## baddeleyite-type hafnium oxide, (S_{O} + S_{O}) complex, charge -1, spin 1/2, on the O site with 3 Hf at a mean 2.08 Å and the O site with 3 Hf at a mean 2.08 Å, about C1 symmetry, nucleus: Hf with 7 O at 2.04 to 2.28 Å, 3.35 Å from the atom with the most spin
r2SCAN on HSE06 geometries results
remark: hardly checked against measurements for such a metal; the orbital term is left out, and may be large; the isotropic part lacks core polarization
isotropic hyperfine coupling constant of ¹⁷⁷Hf: -11.5 MHz
¹⁷⁷Hf dipolar HFC A_dip (A∥ = A_iso + 2A_dip): 1.40 MHz

## HfZrO4 (space group Pc), La on Zr's site next to W on Hf's site, polar orthorhombic phase, Hf and Zr in alternate (001) planes, charge -3, spin 1, about C1 symmetry, nucleus: Hf with 7 O at 2.06 to 2.24 Å, 3.34 Å from the atom with the most spin
HSE06 hybrid DFT results
remark: hardly checked against measurements for such a metal; the isotropic part lacks core polarization
isotropic hyperfine coupling constant of ¹⁷⁷Hf: -2.86 MHz
¹⁷⁷Hf dipolar HFC A_dip (A∥ = A_iso + 2A_dip): 0.65 MHz